Calculations on the Zn-Zn pair (Zn_Al–Zn_Al) in aluminum nitride with HSE06 hybrid DFT yield a pairing energy (> 0 is attractive) for (Zn_Al–Zn_Al)[+1] formed from Zn_Al[0] + Zn_Al[+1] of 0.27 eV, a pairing energy (> 0 is attractive) for (Zn_Al–Zn_Al)[0] formed from Zn_Al[0] + Zn_Al[0] of 0.11 eV, a pairing energy (> 0 is attractive) for (Zn_Al–Zn_Al)[-1] formed from Zn_Al[-1] + Zn_Al[0] of 0.28 eV and a pairing energy (> 0 is attractive) for (Zn_Al–Zn_Al)[-2] formed from Zn_Al[-1] + Zn_Al[-1] of -0.63 eV.
Calculations on the Zr vacancy in strontium zirconium oxide Sr₂Zr₃O₈ [C2/m] (site 4h at 0 0.26 0.5) with r2SCAN with HSE06 band edges (remark: further charges may be stable) yield a transition level ε(-1/-2) measured from the VBM of 2.14 eV, a transition level ε(-1/-2) measured down from the CBM of 3.37 eV, a transition level ε(-2/-4) measured from the VBM of 2.39 eV and a transition level ε(-2/-4) measured down from the CBM of 3.12 eV.